diamond (C), zinc on a lattice site, charge state +1, 3 unpaired electrons
functional: PBEsol (partly with r2SCAN force constants) + T-matrix
remark: not checked against measurements; leaves out scattering by the defect's spin or reorientation; from a small supercell, whose images affect the defect strongly
ν_res for phonon scattering: 6.9 THz

bare Ru(0001) slab, surface Ru atom (bonded to 9 Ru, and to Al of the adsorbate; level with the adsorbate-free surface's top heavy atom; one of 2 alike) beside reacted AlHMe2 (split into CH4Al (on Ru) and CH3 (on Ru)), adsorbate coverage of 0.99 per nm²
functional: PBEsol ΔSCF on r2SCAN+rVV10 geometries
remark: its lab check passed, but had no case like this; other products may be lower
Ru 3d5/2 binding energy (referenced to the Fermi level, calibrated to one measured line): 279.56 eV
ΔBE(Ru 3d5/2) vs. the substrate peak: -0.43 eV

the reaction Al(CH3)3Cl* + MoOCl2* → Al(CH3)2Cl* + MoO(CH3)Cl2* on Mo(110)
functional: harmonic transition-state theory on r2SCAN+rVV10//rev-vdW-DF2
remark: the same calculation in rev-vdW-DF2 missed its lab check on barriers; a pose with a barely broken bond is lower; close to its periodic image, so may depend on the cell's size; a lower path, on which other bonds change too, may exist; only an estimate, as no saddle converged
log10 k_fwd (s⁻¹ per site, unit coverages) at 200 °C: 11.3
log10 k_fwd (s⁻¹ per site, unit coverages) at 300 °C: 11.1
log10 k_fwd (s⁻¹ per site, unit coverages) at 400 °C: 11.0

non-crystalline Al2O3 with 7.2 surface OH groups per square nanometer, reaction [C5H7O2]* + Mo(NMe2)4 → NMe2* + [C5H7O2]Mo(NMe2)3* (Mo(NMe2)4 = tetrakis(dimethylamido)molybdenum) at a full inhibitor layer of acetylacetone (enol) (bound by Hacac + OH* → C5H7O2* + H2O; 3.6 per nm²), less one molecule per cell,, 1.11 nm² surface unit cell
functional: HSE06-D3(BJ)//r2SCAN+rVV10
remark: not checked against measurements; one patch of a glass that a learned potential made; the slab has a lower form
ΔE_rxn (separated reactants → adsorbed products): 1.08 eV

non-crystalline Al2O3 layer over a non-crystalline Si3N4 underlayer, mean line of the regular Al atoms inside the amorphous Al2O3 in a stack
functional: r2SCAN ΔSCF on HSE06 geometries
remark: one small model of the interface
Al 2p core-electron binding energy (CEBE) relative to Ev of amorphous Si3N4, after one-point calibration to experiment: 74.96 eV

HfO2 film on the In-terminated InP(001) substrate, O atom (bonded to 3 Hf at 2.10 to 2.12 Å; 5.2 Å into the amorphous HfO2 from the interface) in a stack
functional: r2SCAN ΔSCF on HSE06 geometries
remark: atoms' shifts narrowly missed their lab check; one small model of the interface
O 1s BE shift (reference: mean peak position inside the amorphous HfO2 film): 0.46 eV

the gas-phase dissociative electron attachment e⁻ + ZnEt2(PMe3) → ZnEt(PMe3) + C2H5⁻
functional: r2SCAN-D4//ωB97X-D3(BJ)
remark: not checked against measurements
Eth (thermochemical, 0 K): 2.99 eV

gaseous SiMe3(OCH2CF3), name: trimethyl(2,2,2-trifluoroethoxy)silane
functional: binary-encounter-Bethe (BEB) theory on Hartree-Fock orbitals with an ωB97M-V threshold
remark: not checked against measurements
maximum total electron-impact ionization cross section: 18.6 Å²
electron ionization (EI) cross-section peak energy: 88 eV

the reactant complex of the gas-phase reaction HfCp2Cl2 + Si(OH)(NH2)3 → Hf(OSi(NH2)3)Cp2Cl + HCl, singlet; second reactant: a molecular model of a silanol on nitride; surface modeled: silicon nitride
functional: ωB97X-D3(BJ)
relative entropy at 298 K and 1 bar (vs. separated reactants): -182.0 J/(mol K)
total Hirshfeld charge of the reactant 1 fragment: 0.01 e

gas-phase reaction SnH3I → SnH2I + H
functional: CCSD(T)//PBE0-D3(BJ)
BDE_298: 307.9 kJ/mol

amorphous Ga2O3, Ga atom (neighbours O at 1.87, 1.89, 1.91, 1.95 and 1.96 Å; nearest metal Ga at 2.89 Å; 2.53 Å from the defect) at interstitial H (charge 0; as unbonded H; nearest metals Ga at 2.4 Å, Ga at 2.4 Å, Ga at 2.5 Å, Ga at 2.7 Å and Ga at 3.0 Å)
functional: LAK on r2SCAN geometries
remark: a learned potential made the glass; the isotropic part lacks core polarization; this form is never the stable one in HSE06
⁶⁹Ga isotropic hyperfine coupling constant: -34.4 MHz
smallest-magnitude principal value of the ⁶⁹Ga hyperfine tensor: -33.5 MHz
intermediate-magnitude principal value of the ⁶⁹Ga hyperfine tensor: -33.9 MHz
⁶⁹Ga hyperfine coupling Azz (largest-magnitude principal value): -35.7 MHz

amorphous Ni55W45 with one added Al atom, inserted into the largest voids, then relaxed, average over sites
functional: DFT (r2SCAN)
remark: not checked against measurements; a learned potential made the glass; other atoms move most in some hops
E_sol at the saddle point of the easiest hop, referenced to bulk Al: 1.65 eV

reaction of adsorbed NH with adsorbed O to give adsorbed OH and adsorbed N on the Si-terminated (112) surface of tetragonal MoSi2
functional: rev-vdW-DF2
remark: this method missed its lab check
activation energy relative to the separately adsorbed reactants: 0.71 eV

the gas-phase dissociation Y(OH)3⁻ → Y(OH)2 + OH⁻
functional: ωB97M-V//ωB97X-D3(BJ)
remark: not checked against measurements; a structure keeps a stray imaginary mode
0 K dissociation energy: 3.86 eV

Si vacancy defect on the FeB-type HfSi(001) surface terminated by both Hf and Si atoms, non-reconstructed surface, lowest-γ termination
functional: DFT (r2SCAN)
remark: not checked against measurements; uses lower magnetic states in which it wasn't relaxed; this ideal face wouldn't be stable in equilibrium
attempt frequency ν0 (Vineyard) along [010]: 100 THz
imaginary frequency at the top of the migration barrier along [010], given as a positive number: 3.6 THz

amorphous In-Ga-O with In:Ga = 3:1, In atom (with a share of the trapped electrons; neighbours O at 2.12, 2.13, 2.27, 2.48 and 2.52 Å; nearest metal In at 2.98 Å; 3.8 Å from the defect) at interstitial H (charge -1; as a hydroxyl; nearest metals In at 2.6 Å, In at 2.8 Å, In at 2.8 Å, In at 2.9 Å and Ga at 3.0 Å)
functional: LAK on r2SCAN geometries
remark: such values missed their lab check, which had only other elements; a learned potential made the glass; the structure isn't a minimum in HSE06; it may ionize in a larger cell; metals trap two of the electrons, and in HSE06 such forms are almost never as stable as charge +1; includes a lasting rearrangement of the glass; the sign means little, as η is near 1
indium-115 quadrupolar coupling C_Q: 233 MHz
electric field gradient asymmetry parameter: 0.79

the gas-phase reaction BMe2(NiPr2) → BHMe2 + iPrN=CMe2
functional: transition-state theory on ωB97M-V//PBE0-D3(BJ)
remark: not checked against measurements
base-10 logarithm of the high-pressure limiting rate constant (in s⁻¹) at 200 °C: -9.4
base-10 logarithm of the high-pressure limiting rate constant (in s⁻¹) at 300 °C: -5.3
base-10 logarithm of the high-pressure limiting rate constant (in s⁻¹) at 400 °C: -2.5

gas-phase dissociative ionization e⁻ + ZnH(NMe2) → Zn(NMe2)⁺ + H + 2 e⁻
functional: B2GP-PLYP-D3(BJ)//ωB97X-D3(BJ)
remark: not checked against measurements
Eth (thermochemical, 0 K): 10.64 eV

amorphous Si3N4 with 4.3 NH2 and 4.3 NH per nm², reaction Mo(cht)(CO)3 → Mo(cht)(CO)2* + CO (Mo(cht)(CO)3 = tricarbonyl(cycloheptatriene)molybdenum) at a full inhibitor layer of acetylacetone (enol) (bound by Hacac + NH2* → C5H7O2* + NH3; 3.4 per nm²), less one molecule per cell,, 1.16 nm² cell, gas at 10 Pa
functional: transition-state theory on r2SCAN+rVV10
remark: not checked against measurements; from a constrained structure, not a true saddle; its edge-sharing tetrahedra may be unusually reactive; one patch of a glass that a learned potential made; the separated products may be too high; the slab has a lower form; with estimated vibrations
log10(r_net / s⁻¹) per site at 150 °C, competing reactions neglected: -29.3
log10(r_net / s⁻¹) per site at 250 °C, competing reactions neglected: -24.1
log10(r_net / s⁻¹) per site at 350 °C, competing reactions neglected: -20.5

4H-SiC in P63mc, O on C's site next to a vacancy of Si, 4H polytype, charge +1, spin 3/2, on the hexagonal site of C and the quasi-cubic site of Si, about Cs symmetry, nucleus: C with 4 Si at 1.86 to 1.95 Å, 3.12 Å from the atom with the most spin
functional: hybrid DFT (HSE06)
remark: a state with opposed spins is lower; not HSE06's ground state
isotropic ¹³C hyperfine coupling constant: 11.2 MHz
¹³C anisotropic hyperfine parameter b (A∥ = a + 2b): -0.88 MHz
Voronoi spin population of the atom: 0.046 electrons
s-projected spin magnetization within the atom's PAW sphere: 0.005 electrons
net p-electron spin within the atom's projector augmented-wave sphere: 0.026 electrons

tetragonal TiBaO3, nitrogen substitutional on oxygen, Wyckoff 2c, CN = 2 (Ti), d_avg = 1.99 Å, growth conditions minimizing the formation energy, with μ_N − μ_N(element) = -1.03 eV and μ_O − μ_O(element) = -4.11 eV
functional: r2SCAN with HSE06 band edges
remark: the perfect host is probably unstable at 0 K; not checked against measurements
defect formation enthalpy with the Fermi energy at midgap: 1.92 eV

gaseous VO(NH2), name: amidooxovanadium
functional: r2SCAN-D4//ωB97X-D3(BJ)
remark: not checked against measurements
vertical IE: 7.69 eV
adiabatic ionization energy: 7.17 eV
VEA: 1.25 eV
adiabatic electron affinity: 1.36 eV
vertical photodetachment energy of the anion: 1.38 eV

fluorite CaF2, silicon substitutional on calcium
functional: r2SCAN with HSE06 band edges
ZPL energy for hole capture by the -1 charge state: 7.80 eV
E_rel (h⁺ capture at q = -1): 2.39 eV
average vibrational quantum for hole capture by a center of charge -1: 36 meV
lower bound on the HR factor for hole capture at charge -1: 66.8
classical energy barrier for hole capture by multiphonon emission at charge -1: 3.06 eV
PL FWHM (300 K, hole capture, initial charge -1): 0.89 eV

amorphous-phase InGaZnO4, Ga atom (bonded to 4 O; 3.00 Å from the defect) at an O vacancy holding one H (charge +1; as H on metal; the missing O was bonded to 2 Ga and 1 Zn; nearest metals Ga at 1.9 Å, Zn at 2.4 Å, Ga at 2.9 Å, Ga at 3.0 Å and In at 3.5 Å)
functional: LAK on r2SCAN geometries
remark: such values missed their lab check; a learned potential made the glass
⁷¹Ga QCC (C_Q): 13.2 MHz

bare Ir(111) slab, surface Ir atom (bonded to 9 Ir, and to Ge of the adsorbate; 0.1 Å above the adsorbate-free surface's top heavy atom) beside reacted GeCl4 (split into Cl3Ge (on Ir) and Cl (on Ir)), adsorbate coverage of 0.98 per nm²
functional: r2SCAN on r2SCAN+rVV10 geometries
remark: other products may be lower
atoms-in-molecules (AIM) charge on Ir in the ground state: -0.24 e
net Bader charge of the core-ionized iridium atom, core-hole charge included: -0.38 e

vitreous SiO2, reaction Si-O + H2O → Si-OH + H-O of one molecule with one Si-O bond, one 1.63 Å bond taken as typical, in a 126° Si–O–Si linkage with 4 O on the attacked Si and 2 Si on the leaving-group O, on reaching the transition state
functional: r2SCAN+rVV10
remark: a learned potential made the glass
q_Bader(attacked Si): 3.27 e
leaving O Bader charge: -1.55 e
net Bader charge on the reacting molecule's O: -1.40 e
Bader effective charge of the H atom that undergoes transfer: 0.67 e

bare a-HfO2 slab, ligand transfer O* + NbF5 → O-NbF4* + F*, which hands F to a top Hf atom (originally bonded to 5 O), surface unit cell of 1.19 nm²
functional: r2SCAN+rVV10
remark: not checked against measurements; a higher saddle may lie on the way; a ligand has nearly transferred in the adsorbed state; one patch of a glass that a learned potential made
barrier height measured from the adsorbed state: 0.25 eV

otherwise hydrogen-covered silicon (110) face, band of the Si-H stretch of SiH bonded to Ge and two Si (one mode per cell) at the reacting site after the step SiH4(g) → SiH3* + H* (at two bonded surface atoms (bare Ge and bare Ge)), 1.3 nm² supercell
functional: r2SCAN+rVV10
remark: not checked against measurements; this method's intensities are noisy on Si and Ge, and weak ones by twofold or more; the product may have lower forms
infrared intensity per cell for polarization perpendicular to the surface: 7.7 km/mol

lone Mo adatom on the Al-alloyed Cu(100) surface, with Al in 25% of top-layer sites
functional: transition-state theory on PBEsol with r2SCAN+rVV10's prefactor
remark: not checked against measurements; the added element's arrangement is assumed; the prefactor is assumed, and may be tenfold off
site-exchange rate per path with a top-layer atom, 25 °C: 1.3e+06 s⁻¹
site-exchange rate per path with a top-layer atom, 100 °C: 2.5e+07 s⁻¹
site-exchange rate per path with a top-layer atom, 250 °C: 7e+08 s⁻¹
site-exchange rate per path with a top-layer atom, 400 °C: 4.5e+09 s⁻¹

In-Ga-Zn oxide (amorphous, 3:1:1 metal atomic ratio), In atom (bonded to 5 O; to 6 O without the defect; 3.14 Å from the defect) at an O vacancy (charge +2; the missing O was bonded to 2 In and 2 Zn; nearest metals Zn at 2.2 Å, Zn at 2.7 Å, In at 2.9 Å, Ga at 3.1 Å and Ga at 3.1 Å)
functional: LAK on r2SCAN geometries
remark: such values missed their lab check, which had only other elements; a learned potential made the glass
indium-115 quadrupolar coupling C_Q: 234 MHz

gas-phase reaction GeI → Ge + I
functional: ωB97M(2)//PBE0-D3(BJ)
remark: spin-orbit coupling is treated only roughly
BDE_298: 269.1 kJ/mol

GeH2(OH)-GeH3 + H2O2 reaction in water (Ge–Ge bond oxidation, Ge cluster model), 3 additional explicit water molecules, 1 M etchant, stepwise oxidation
functional: ωB97M-V/C-PCM//B3LYP-D4
remark: this method missed its lab check; in ωB97M-V/SMD it lies below a neighboring minimum, so is no barrier from that side
free energy of activation from the separated reactants to the first transition state at 25 °C (Ge–O bond formation with 2 hydrogen transfers): 99.6 kJ/mol